Computed values

rhombohedral In$_{3}$AlO$_{6}$ (R3) by DFT-PBE (remark: doubtful) => hole conductivity effective mass (directional harmonic mean) 1.716 m_0